Compound & System & Theory & Result \\
\hline
reactant complex of the gas-phase ligand exchange Pt(CH3)3Cp + AlH3 → PtH(CH3)2Cp + AlH2(CH3) & spin singlet & ωB97X-D3(BJ) & d(Al–C) for the bond formed by the reaction 3.34 Å; Mayer bond order of the Al–C bond formed in the reaction 0.00 \\
gaseous AlEt3(NMe3) & - & PBE0-D3(BJ) & Al-C bond distance, center to ligand 1.994 Å; Al-N bond distance, center to ligand 2.085 Å; intrinsic atomic orbital charge on the central Al 0.99 e; q_Bader(Al), central atom 2.33 e \\
product complex of the gas-phase ligand exchange Ir(EtCp)(cod) + Al(CH3)3 → Ir(CH3)(cod) + Al(EtCp)(CH3)2 & singlet; cod: 1,5-cyclooctadiene & ωB97X-D3(BJ) & d(Al–C) for the bond formed by the reaction 2.20 Å; Mayer bond order of the Al–C bond formed in the reaction 0.62 \\
product complex for the gas-phase silylation reaction AlH(CH3)2 + Si2Cl6 → AlH(SiCl3)(CH3) + SiCl3CH3 & spin singlet & ωB97X-D3(BJ) & d(Al–C) for the bond broken by the reaction 3.74 Å; aluminum-carbon bond order from Mayer analysis for the bond that the reaction breaks 0.00; internuclear distance R(Si-Si) of the bond that undergoes scission 4.52 Å; Mayer bond index of the scissile Si–Si bond 0.00; d(Al–Si) for the bond formed by the reaction 2.45 Å; Mayer bond order of the Al–Si bond formed in the reaction 0.80 \\
gas-phase reaction Al(CH3)3 + Si(OH)3(Si(OH)3) → Al(Si(OH)3)(CH3)2 + Si(OH)3(CH3) & second reactant: a molecular model of an oxygen vacancy, which is an Si-Si bond; surface modeled: silica & ωB97X-D3(BJ) & length of the reacting Al–C bond in the first reactant 1.96 Å; first-reactant Mayer bond order for the Al–C bond that undergoes reaction 1.05; Hirshfeld partial charge on the Al atom of the first reactant 0.59 e; reactive silicon–silicon bond length in the second reactant 2.32 Å; Si-Si Mayer bond order (reacting bond, second reactant) 0.88; q_Hirshfeld(Si) at the reaction site in reactant 2 0.42 e \\
gaseous AlMe2(NHMe) & name: dimethyl(methylamido)aluminium & ωB97X-D3(BJ) & distance from central Al to ligand C 1.954 Å; distance between Al and N 1.777 Å; C–Al–C valence angle 124 deg; C–Al–N angle 118 deg \\
reactant complex of the gas-phase ligand exchange Al(CH3CH(CH3)O)(CH3)2 + Zn(C2H5)2 → Al(CH3CH(CH3)O)(C2H5)(CH3) + Zn(C2H5)(CH3) & spin singlet & ωB97X-D3(BJ) & d(Al–C) for the bond broken by the reaction 1.97 Å; aluminum-carbon bond order from Mayer analysis for the bond that the reaction breaks 1.11; d(Zn–C) for the bond broken by the reaction 2.18 Å; zinc-carbon bond order from Mayer analysis for the bond that the reaction breaks 0.50; d(Al–C) for the bond formed by the reaction 2.14 Å; Mayer bond order of the Al–C bond formed in the reaction 0.57 \\
gaseous AlMe2(OCH2CF3) & - & PBE0-D3(BJ) & Al-C bond distance, center to ligand 1.940 Å; Al-O bond distance, center to ligand 1.714 Å; intrinsic atomic orbital charge on the central Al 1.28 e; q_Bader(Al), central atom 2.36 e \\
gas-phase ligand exchange Al(CH3CH(CH3)O)(CH3)2 + Zn(C2H5)2 → Al(C2H5)(CH3)2 + Zn(CH3CH(CH3)O)(C2H5) & - & ωB97X-D3(BJ) & length of the newly formed Al–C bond in the first product 1.96 Å; Mayer bond order of the first product's new aluminum–carbon bond 1.01; Hirshfeld charge of Al in the first product 0.58 e; length of the newly formed Zn–O bond in the second product 1.78 Å; Mayer bond order of the new Zn-O bond in the second product 0.89; Zn Hirshfeld charge (product 2) 0.53 e \\
pre-reactive complex in the gas-phase reaction of Al(CH3)3 with Si(OCH3)(OSiH3)3 to give Al(CH3O)(CH3)2 and Si(CH3)(OSiH3)3 & singlet; second reactant: a molecular model of a methoxy group; surface modeled: silica & ωB97X-D3(BJ) & d(Al–C) for the bond broken by the reaction 1.98 Å; aluminum-carbon bond order from Mayer analysis for the bond that the reaction breaks 1.01; d(Si–O) for the bond broken by the reaction 1.67 Å; silicon-oxygen bond order from Mayer analysis for the bond that the reaction breaks 0.99; d(Al–O) for the bond formed by the reaction 2.01 Å; Mayer bond order of the Al–O bond formed in the reaction 0.38 \\
gaseous AlMe(OEt) & name: ethoxo(methyl)aluminium & ωB97X-D3(BJ) & distance from central Al to ligand C 1.964 Å; distance between Al and O 1.699 Å; C–Al–O angle 115 deg \\
gaseous AlMe3(NH3) & - & PBE0-D3(BJ) & Al-C bond distance, center to ligand 1.980 Å; Al-N bond distance, center to ligand 2.078 Å; intrinsic atomic orbital charge on the central Al 1.08 e; q_Bader(Al), central atom 2.35 e \\
pre-reactive complex for the protonolysis reaction AlH(CH3)2 + HCOOH → AlH(HCOO)(CH3) + CH4 in the gas phase & spin singlet & ωB97X-D3(BJ) & d(Al–C) for the bond broken by the reaction 2.01 Å; aluminum-carbon bond order from Mayer analysis for the bond that the reaction breaks 0.91; d(H–O) for the bond broken by the reaction 1.00 Å; hydrogen-oxygen bond order from Mayer analysis for the bond that the reaction breaks 0.87; d(Al–O) for the bond formed by the reaction 1.99 Å; Mayer bond order of the Al–O bond formed in the reaction 0.46 \\
gaseous AlMe(OSiH3) & name: methyl(siloxo)aluminium & ωB97X-D3(BJ) & distance between Al and C 1.967 Å; distance between Al and O 1.698 Å; C–Al–O angle 116 deg \\
gaseous AlMe2(AsH3) & name: (arsine)dimethylaluminium & ωB97X-D3(BJ) & distance from central Al to ligand C 1.977 Å; distance between Al and As 2.607 Å; min ∠As-Al-C 100 deg; largest angle subtended at Al by As and C 101 deg; C–Al–C valence angle 119 deg \\
the gas-phase reaction Al(CH3)3 + Si(NH2)4 → Al(NHSi(NH2)3)(CH3)2 + CH4 & second reactant: a molecular model of an amino group; surface modeled: silicon nitride & ωB97X-D3(BJ) & length of the reacting Al–C bond in the first reactant 1.96 Å; first-reactant Mayer bond order for the Al–C bond that undergoes reaction 1.05; Hirshfeld partial charge on the Al atom of the first reactant 0.59 e; length of the reacting H–N bond in the second reactant 1.01 Å; H-N Mayer BO (reacting bond, reactant 2) 0.95 \\
reactant complex of the gas-phase ligand exchange MoH2Cp2 + AlCl3 → MoH2CpCl + AlCpCl2 & spin singlet & ωB97X-D3(BJ) & d(Al–C) for the bond formed by the reaction 2.85 Å; Mayer bond order of the Al–C bond formed in the reaction 0.05 \\
transition state of the gas-phase ligand exchange RuCp2 + AlCl3 → RuCpCl + AlCpCl2 & elementary reaction 1 of 2 in the spin-singlet route & ωB97X-D3(BJ) & d(Al–C) for the bond formed by the reaction 2.00 Å; Mayer bond order of the Al–C bond formed in the reaction 0.74 \\
the product complex of the gas-phase ligand exchange In(CH3)3 + AlH3 → InH(CH3)2 + AlH2(CH3) & singlet & ωB97X-D3(BJ) & d(Al–C) for the bond formed by the reaction 1.95 Å; Mayer bond order of the Al–C bond formed in the reaction 1.09 \\
gaseous Al(iPr)2 & name: diisopropylaluminium & ωB97X-D3(BJ) & distance from central Al to ligand C 1.996 Å; C–Al–C valence angle 115 deg \\
gaseous AlMe2(OH2) & name: aquadimethylaluminium & ωB97X-D3(BJ) & distance from central Al to ligand C 1.984 Å; distance between Al and O 2.089 Å; C–Al–C valence angle 118 deg; min ∠C-Al-O 94 deg; largest angle subtended at Al by C and O 100 deg \\
gaseous AlMe3(NMe3) & - & PBE0-D3(BJ) & Al-C bond distance, center to ligand 1.983 Å; Al-N bond distance, center to ligand 2.093 Å; intrinsic atomic orbital charge on the central Al 1.04 e; q_Bader(Al), central atom 2.35 e \\
gaseous AlMe(NHtBu)⁺ & singlet, cation of: (tert-butylamido)(methyl)aluminium & ωB97X-D3(BJ) & distance from central Al to ligand C 1.904 Å; distance between Al and N 1.722 Å; C–Al–N angle 166 deg \\
gaseous Al(C5Me5)⁺ & doublet, cation of: (pentamethylcyclopentadienyl)aluminium & ωB97X-D3(BJ) & distance from central Al to ligand C 2.123 Å \\
gaseous Al(tBu) & name: (tert-butyl)aluminium & ωB97X-D3(BJ) & distance from central Al to ligand C 2.007 Å \\
the gas-phase ligand exchange AlCl3 + Zn(C2H5)2 → Al(C2H5)Cl2 + Zn(C2H5)Cl & - & ωB97X-D3(BJ) & length of the newly formed Al–C bond in the first product 1.93 Å; Mayer bond order of the first product's new aluminum–carbon bond 1.09; Hirshfeld charge of Al in the first product 0.55 e; length of the newly formed Zn–Cl bond in the second product 2.11 Å; Mayer bond order of the new Zn-Cl bond in the second product 1.02; Zn Hirshfeld charge (product 2) 0.50 e \\
gaseous AlMe2(OSiH3)⁻ & doublet, anion of: dimethyl(siloxo)aluminium & ωB97X-D3(BJ) & distance from central Al to ligand C 2.005 Å; distance between Al and O 1.786 Å; C–Al–C valence angle 112 deg; C–Al–O angle 108 deg \\
reactant complex of the gas-phase reaction Al(CH3CH(CH3)O)(CH3)2 + Si(NH2)4 → Al(NHSi(NH2)3)(CH3CH(CH3)O)(CH3) + CH4 & singlet; second reactant: a molecular model of an amino group; surface modeled: silicon nitride & ωB97X-D3(BJ) & d(Al–C) for the bond broken by the reaction 1.97 Å; aluminum-carbon bond order from Mayer analysis for the bond that the reaction breaks 1.11; d(H–N) for the bond broken by the reaction 1.02 Å; hydrogen-nitrogen bond order from Mayer analysis for the bond that the reaction breaks 0.91; d(Al–N) for the bond formed by the reaction 2.05 Å; Mayer bond order of the Al–N bond formed in the reaction 0.55 \\
gaseous AlMeCl2(py) & py: pyridine & PBE0-D3(BJ) & Al-C bond distance, center to ligand 1.945 Å; Al-Cl bond distance, center to ligand 2.141 Å; Al-N bond distance, center to ligand 2.010 Å; intrinsic atomic orbital charge on the central Al 1.01 e; q_Bader(Al), central atom 2.40 e \\
gaseous Al(C2H5)I2 & - & PBE0-D3(BJ) & Al–C distance, centre to ligand 1.945 Å; Al–I distance, centre to ligand 2.472 Å; IAO charge on the central Al 0.70 e; QTAIM charge on the central Al atom 2.18 e \\
the transition state of the gas-phase ligand exchange Pt(MeCp)(CH3)3 + Al(CH3)3 → Pt(CH3)4 + Al(MeCp)(CH3)2 & singlet path, step 1 of 2 & ωB97X-D3(BJ) & d(Al–C) for the bond formed by the reaction 2.49 Å; Mayer bond order of the Al–C bond formed in the reaction 0.28 \\
reactant complex of the gas-phase ligand exchange Ir(MeCp)(cod) + AlH3 → IrH(cod) + AlH2(MeCp) & singlet; cod: 1,5-cyclooctadiene & ωB97X-D3(BJ) & d(Al–C) for the bond formed by the reaction 2.83 Å; Mayer bond order of the Al–C bond formed in the reaction 0.10 \\